Simulation summary

r2SCAN shifted to the HSE06 gap run on BaVS3 (Cmc21) finished: calculated onset energy in excess of the band gap Eg = 0.01 eV, direct absorption edge (α = 10 μm⁻¹) = 2.21 eV, direct-transition absorption coefficient α(589 nm) = 2.5 per μm, maximum theoretical PV efficiency for a 0.5-micrometer-thick absorber (direct absorption only) = 22.8 %
r2SCAN+rVV10 shifted to the HSE06 gap run on Ca2ErPaSb4 (P2/m) (remark: 4f levels left out) finished: calculated onset energy in excess of the band gap Eg = 0.29 eV, direct absorption edge (α = 10 μm⁻¹) = 1.15 eV, direct-transition absorption coefficient α(589 nm) = 45 per μm, maximum theoretical PV efficiency for a 0.5-micrometer-thick absorber (direct absorption only) = 7.8 %
r2SCAN+U+rVV10 shifted to the HSE06 gap run on Cu2NiBr8 (P-1) finished: calculated onset energy in excess of the band gap Eg = 0.12 eV, direct absorption edge (α = 10 μm⁻¹) = 1.84 eV, direct-transition absorption coefficient α(589 nm) = 19 per μm, maximum theoretical PV efficiency for a 0.5-micrometer-thick absorber (direct absorption only) = 26.4 %
r2SCAN+rVV10 shifted to the HSE06 gap run on FrK2Ag3P2 (R-3m) finished: calculated onset energy in excess of the band gap Eg = 0.04 eV, direct absorption edge (α = 10 μm⁻¹) = 2.26 eV, direct-transition absorption coefficient α(589 nm) = 5.9 per μm, maximum theoretical PV efficiency for a 0.5-micrometer-thick absorber (direct absorption only) = 28.8 %
r2SCAN shifted to the HSE06 gap run on Rb2CuAgH4 (Fddd) finished: calculated onset energy in excess of the band gap Eg = 0.15 eV, direct absorption edge (α = 10 μm⁻¹) = 3.25 eV, direct-transition absorption coefficient α(589 nm) = 0.00 per μm, maximum theoretical PV efficiency for a 0.5-micrometer-thick absorber (direct absorption only) = 9.1 %
r2SCAN+rVV10 shifted to the HSE06 gap run on MgHgSe2 (P1) finished: calculated onset energy in excess of the band gap Eg = 0.07 eV, direct absorption edge (α = 10 μm⁻¹) = 2.68 eV, direct-transition absorption coefficient α(589 nm) = 4.3 per μm, maximum theoretical PV efficiency for a 0.5-micrometer-thick absorber (direct absorption only) = 25.6 %
r2SCAN shifted to the HSE06 gap run on Ca2NbN3 (C2/c) finished: calculated onset energy in excess of the band gap Eg = 0.20 eV, direct absorption edge (α = 10 μm⁻¹) = 2.43 eV, direct-transition absorption coefficient α(589 nm) = 2.7 per μm, maximum theoretical PV efficiency for a 0.5-micrometer-thick absorber (direct absorption only) = 18.7 %
r2SCAN shifted to the HSE06 gap run on Ca3Si2As4 (C2/c) finished: calculated onset energy in excess of the band gap Eg = 0.48 eV, direct absorption edge (α = 10 μm⁻¹) = 2.35 eV, direct-transition absorption coefficient α(589 nm) = 4.3 per μm, maximum theoretical PV efficiency for a 0.5-micrometer-thick absorber (direct absorption only) = 17.5 %
r2SCAN+rVV10 shifted to the HSE06 gap run on RuTe8Cl2 (C2/c) finished: calculated onset energy in excess of the band gap Eg = 0.49 eV, direct absorption edge (α = 10 μm⁻¹) = 1.73 eV, direct-transition absorption coefficient α(589 nm) = 21 per μm, maximum theoretical PV efficiency for a 0.5-micrometer-thick absorber (direct absorption only) = 17.2 %
r2SCAN+rVV10 shifted to the HSE06 gap run on ZnMnTe2 (P-4m2) finished: calculated onset energy in excess of the band gap Eg = 0.05 eV, direct absorption edge (α = 10 μm⁻¹) = 3.16 eV, direct-transition absorption coefficient α(589 nm) = 0.00 per μm, maximum theoretical PV efficiency for a 0.5-micrometer-thick absorber (direct absorption only) = 9.1 %
r2SCAN shifted to the HSE06 gap run on Tl3Sc2PuS6 (C2/m) finished: calculated onset energy in excess of the band gap Eg = 0.57 eV, direct absorption edge (α = 10 μm⁻¹) = 2.74 eV, direct-transition absorption coefficient α(589 nm) = 0.18 per μm, maximum theoretical PV efficiency for a 0.5-micrometer-thick absorber (direct absorption only) = 14.7 %
r2SCAN shifted to the HSE06 gap run on RbK2OF (P21/m) finished: calculated onset energy in excess of the band gap Eg = 0.33 eV, direct absorption edge (α = 10 μm⁻¹) = 3.71 eV, direct-transition absorption coefficient α(589 nm) = 0.00 per μm, maximum theoretical PV efficiency for a 0.5-micrometer-thick absorber (direct absorption only) = 6.2 %
r2SCAN+rVV10 shifted to the HSE06 gap run on C10H6N4O4S2 (P2_1/c) finished: calculated onset energy in excess of the band gap Eg = 0.00 eV, direct absorption edge (α = 10 μm⁻¹) = 2.19 eV, direct-transition absorption coefficient α(589 nm) = 2.2 per μm, maximum theoretical PV efficiency for a 0.5-micrometer-thick absorber (direct absorption only) = 20.4 %
r2SCAN shifted to the HSE06 gap run on Pr6N3S4Cl (Pnma) (remark: 4f levels left out) finished: calculated onset energy in excess of the band gap Eg = 0.10 eV, direct absorption edge (α = 10 μm⁻¹) = 3.34 eV, direct-transition absorption coefficient α(589 nm) = 1.1 per μm, maximum theoretical PV efficiency for a 0.5-micrometer-thick absorber (direct absorption only) = 19.7 %
r2SCAN+rVV10 shifted to the HSE06 gap run on K2SeS5 (P1) finished: calculated onset energy in excess of the band gap Eg = 0.18 eV, direct absorption edge (α = 10 μm⁻¹) = 2.45 eV, direct-transition absorption coefficient α(589 nm) = 0.00 per μm, maximum theoretical PV efficiency for a 0.5-micrometer-thick absorber (direct absorption only) = 14.4 %
r2SCAN+U shifted to the HSE06 gap run on Mn5Si4O14 (P-1) finished: calculated onset energy in excess of the band gap Eg = 0.01 eV, direct absorption edge (α = 10 μm⁻¹) = 2.86 eV, direct-transition absorption coefficient α(589 nm) = 0.00 per μm, maximum theoretical PV efficiency for a 0.5-micrometer-thick absorber (direct absorption only) = 14.0 %
r2SCAN+U+rVV10 shifted to the HSE06 gap run on NaAgMoBr6 (P-31c) finished: calculated onset energy in excess of the band gap Eg = 0.26 eV, direct absorption edge (α = 10 μm⁻¹) = 1.58 eV, direct-transition absorption coefficient α(589 nm) = 6.8 per μm, maximum theoretical PV efficiency for a 0.5-micrometer-thick absorber (direct absorption only) = 24.2 %
r2SCAN+U shifted to the HSE06 gap run on Cr2Am(P2O7)2 (P-1) finished: calculated onset energy in excess of the band gap Eg = 0.01 eV, direct absorption edge (α = 10 μm⁻¹) = 1.87 eV, direct-transition absorption coefficient α(589 nm) = 23 per μm, maximum theoretical PV efficiency for a 0.5-micrometer-thick absorber (direct absorption only) = 17.7 %
r2SCAN+rVV10 shifted to the HSE06 gap run on CsGeI2Br (Cm) finished: calculated onset energy in excess of the band gap Eg = 0.09 eV, direct absorption edge (α = 10 μm⁻¹) = 1.98 eV, direct-transition absorption coefficient α(589 nm) = 14 per μm, maximum theoretical PV efficiency for a 0.5-micrometer-thick absorber (direct absorption only) = 30.4 %
r2SCAN+rVV10 shifted to the HSE06 gap run on SnGe6Se8 (R-3) finished: calculated onset energy in excess of the band gap Eg = 0.15 eV, direct absorption edge (α = 10 μm⁻¹) = 1.48 eV, direct-transition absorption coefficient α(589 nm) = 21 per μm, maximum theoretical PV efficiency for a 0.5-micrometer-thick absorber (direct absorption only) = 25.0 %
r2SCAN shifted to the HSE06 gap + SOC run on Bi2TeSCl2 (P3m1) finished: calculated onset energy in excess of the band gap Eg = 0.00 eV, direct absorption edge (α = 10 μm⁻¹) = 1.75 eV, direct-transition absorption coefficient α(589 nm) = 14 per μm, maximum theoretical PV efficiency for a 0.5-micrometer-thick absorber (direct absorption only) = 20.6 %
r2SCAN shifted to the HSE06 gap run on Eu2AlH7 (C2/c) finished: calculated onset energy in excess of the band gap Eg = 0.07 eV, direct absorption edge (α = 10 μm⁻¹) = 2.24 eV, direct-transition absorption coefficient α(589 nm) = 2.9 per μm, maximum theoretical PV efficiency for a 0.5-micrometer-thick absorber (direct absorption only) = 20.1 %
r2SCAN shifted to the HSE06 gap run on Rb3CdPu2O9 (Cm) finished: calculated onset energy in excess of the band gap Eg = 0.02 eV, direct absorption edge (α = 10 μm⁻¹) = 3.48 eV, direct-transition absorption coefficient α(589 nm) = 0.00 per μm, maximum theoretical PV efficiency for a 0.5-micrometer-thick absorber (direct absorption only) = 13.9 %
r2SCAN+U shifted to the HSE06 gap run on BaCo(PO4)2 (C2/m) finished: calculated onset energy in excess of the band gap Eg = 0.33 eV, direct absorption edge (α = 10 μm⁻¹) = 2.53 eV, direct-transition absorption coefficient α(589 nm) = 0.00 per μm, maximum theoretical PV efficiency for a 0.5-micrometer-thick absorber (direct absorption only) = 12.2 %
r2SCAN+rVV10 shifted to the HSE06 gap run on K2BaPbBi2 (Pmc21) finished: calculated onset energy in excess of the band gap Eg = 0.38 eV, direct absorption edge (α = 10 μm⁻¹) = 1.00 eV, direct-transition absorption coefficient α(589 nm) = 35 per μm, maximum theoretical PV efficiency for a 0.5-micrometer-thick absorber (direct absorption only) = 4.4 %
r2SCAN+rVV10 shifted to the HSE06 gap run on Y2CuInSe4 (Cmcm) finished: calculated onset energy in excess of the band gap Eg = 0.51 eV, direct absorption edge (α = 10 μm⁻¹) = 2.87 eV, direct-transition absorption coefficient α(589 nm) = 2.2 per μm, maximum theoretical PV efficiency for a 0.5-micrometer-thick absorber (direct absorption only) = 17.3 %
r2SCAN+rVV10 shifted to the HSE06 gap run on SrAgTeBr (R-3m) finished: calculated onset energy in excess of the band gap Eg = 0.04 eV, direct absorption edge (α = 10 μm⁻¹) = 3.24 eV, direct-transition absorption coefficient α(589 nm) = 0.00 per μm, maximum theoretical PV efficiency for a 0.5-micrometer-thick absorber (direct absorption only) = 11.3 %
r2SCAN+rVV10 shifted to the HSE06 gap run on Tl2LaCeS4 (P2/m) finished: calculated onset energy in excess of the band gap Eg = 0.33 eV, direct absorption edge (α = 10 μm⁻¹) = 5.06 eV, direct-transition absorption coefficient α(589 nm) = 0.00 per μm, maximum theoretical PV efficiency for a 0.5-micrometer-thick absorber (direct absorption only) = 4.8 %
r2SCAN shifted to the HSE06 gap run on CuSbOSe (Pmc21) finished: calculated onset energy in excess of the band gap Eg = 0.30 eV, direct absorption edge (α = 10 μm⁻¹) = 2.06 eV, direct-transition absorption coefficient α(589 nm) = 11 per μm, maximum theoretical PV efficiency for a 0.5-micrometer-thick absorber (direct absorption only) = 24.4 %
r2SCAN+rVV10 shifted to the HSE06 gap run on CsIn7S9 (Pmmn) finished: calculated onset energy in excess of the band gap Eg = 0.19 eV, direct absorption edge (α = 10 μm⁻¹) = 3.45 eV, direct-transition absorption coefficient α(589 nm) = 0.00 per μm, maximum theoretical PV efficiency for a 0.5-micrometer-thick absorber (direct absorption only) = 8.6 %
r2SCAN+U shifted to the HSE06 gap run on KTlMnF6 (P-31c) finished: calculated onset energy in excess of the band gap Eg = 0.48 eV, direct absorption edge (α = 10 μm⁻¹) = 6.31 eV, direct-transition absorption coefficient α(589 nm) = 0.00 per μm, maximum theoretical PV efficiency for a 0.5-micrometer-thick absorber (direct absorption only) = 3.6 %
r2SCAN+rVV10 shifted to the HSE06 gap run on Cs2Mg2Te3 (C2/m) finished: calculated onset energy in excess of the band gap Eg = 0.73 eV, direct absorption edge (α = 10 μm⁻¹) = 3.69 eV, direct-transition absorption coefficient α(589 nm) = 0.00 per μm, maximum theoretical PV efficiency for a 0.5-micrometer-thick absorber (direct absorption only) = 4.2 %